Calculated properties

Ca4SiI3Br [P-43m, No. 215]; LDA (remark: doubtful: the cell and its end members may not have kept one structure); Ca4SiBr4–Ca4SiI4 mixing energy (P-43m endmembers as reference): -6.961 meV atom⁻¹
AlSc2YN4 [Cmmm, No. 65]; PET-OMat-S (machine-learned potential); bulk modulus: 186 GPa
gold, (110) surface slab, approx. thickness 9 Å, Ni instead of the outermost Au; PBEsol (remark: doubtful); thickness between the outermost atoms: 6.244 angstrom; substituent–host NN distance in the slab: 2.478 angstrom
ordered Cs0.5Rb0.5(110) surface [Pm-3m, No. 221], d_slab = 8.1 Å; PBE; avg. NN distance rNN: 5.083 angstrom; extent of the slab's atomic coordinates along the surface normal: 4.976 angstrom; minimum interatomic distance: 5.083 angstrom